First-principles data

## initially clean α-Al2O3(0001) surface with 2.9 O atoms per nm² each replaced by 2 Br, 1.37 nm² supercell
HSE06//r2SCAN+rVV10 results
remark: a rebuilt layer, which a real surface needn't reach
LUMO level of the upper half of the slab relative to vacuum: -2.59 eV

## β-Si3N4(10-10) with 4.5 × 10¹⁴ Cl atoms/cm² adsorbed on the previously clean surface, 1.32 nm² supercell
HSE06//r2SCAN+rVV10 results
remark: a rebuilt layer, which a real surface needn't reach
LUMO level of the upper half of the slab relative to vacuum: -5.12 eV